Simulation summary

Task: estimate the PBEsol result for neutral antisite S on the Bi sublattice (3-fold site) in a sheet of Bi2Sb2S3Se3 (30-atom cell, from the pure elements) (remark: doubtful: it relaxed to a cell whose proportions differ from the given one's by over 8%).
Answer: defect formation energy 1.6 eV

Q: What does r2SCAN give for a neutral Al vacancy in AlGa (R-3m) (under -1.5% of biaxial strain in the (0001) plane ({111} on the underlying cubic axes), 32-atom cell, Al-rich)?
A: The defect formation energy is -0.3 eV.

Task: estimate the TM result for a neutral C vacancy (site 5 of 5) in monoclinic Zr3TiMoC5 (Cm) (30-atom cell, from the pure elements) (remark: doubtful: it includes the strain energy of another functional's geometry).
Answer: defect formation energy -0.5 eV

Task: estimate the r2SCAN result for a neutral Zn vacancy (site 3 of 5) in trigonal Mg2HgZn5S8 (P3m1) (64-atom cell, from the pure elements).
Answer: defect formation energy 4.6 eV

Q: What does vdW-DF-C09 give for a neutral Se vacancy (next to 3 Ta) in TaWS2Se2 (P3m1) (24-atom cell, from the pure elements) (remark: doubtful: it includes the strain energy of another functional's geometry)?
A: The defect formation energy is 2.5 eV.

Q: What does HSE06 give for a neutral Zn vacancy (site 3 of 3) in monoclinic Mg3Cd2Zn3O8 (Cm) (32-atom cell, from the pure elements) (remark: doubtful: it includes the strain energy of another functional's geometry)?
A: The defect formation energy is 6.6 eV.

Task: estimate the r²SCAN+rVV10 result for a neutral Na vacancy (site 3 of 4) in Na4CoO4 (P-1) (36-atom cell, from the pure elements) (remark: not the ground state; doubtful: it includes the strain energy of another functional's geometry).
Answer: defect formation energy 3.4 eV

Task: estimate the PBEsol result for neutral antisite Ag on the Se sublattice in cubic Ag3AsSe4 (P-43m) (32-atom cell, from the pure elements).
Answer: defect formation energy 1.0 eV

Task: estimate the HSE06 result for a neutral Cu vacancy in tetragonal Y2Ir4CuP3 (P-4m2) (40-atom cell, from the pure elements) (remark: doubtful: it includes the strain energy of another functional's geometry).
Answer: defect formation energy -0.5 eV

Task: estimate the r2SCAN result for a neutral O interstitial in CaMgLa2 (P4mm) (32-atom cell, from the pure elements).
Answer: defect formation energy -5.8 eV

Q: What does r2SCAN give for a neutral N vacancy in orthorhombic Ta4Ga2N (Pbam) (28-atom cell, from the pure elements)?
A: The defect formation energy is 3.8 eV.

Task: estimate the r2SCAN result for a neutral Se vacancy (site 1 of 3) in triclinic Cd2Hg2Se3Te (P1) (32-atom cell, from the pure elements).
Answer: defect formation energy 2.0 eV

Q: What does PBEsol give for neutral antisite S on the Se sublattice in monoclinic V5Se2S2 (C2/m) (27-atom cell, from the pure elements)?
A: The defect formation energy is -0.7 eV.

Q: What does r²SCAN+SOC give for neutral antisite Mg on the Pt sublattice (next to 4 Mg and 8 Pt) in tetragonal MgPt2 (I4_1/amd) (24-atom cell, Mg-rich) (remark: doubtful: it includes the strain energy of another functional's geometry)?
A: The defect formation energy is -1.6 eV.

Q: What does LDA give for a neutral Sb vacancy in rhombohedral K3Ag3Sb2 (R-3m) (32-atom cell, from the pure elements) (remark: doubtful: it includes the strain energy of another functional's geometry)?
A: The defect formation energy is 2.5 eV.

Task: estimate the rVV10 result for a neutral Se vacancy (next to 1 Mo and 2 Re) in orthorhombic Mo3ReS4Se4 (Pmm2) (24-atom cell, from the pure elements).
Answer: defect formation energy 1.6 eV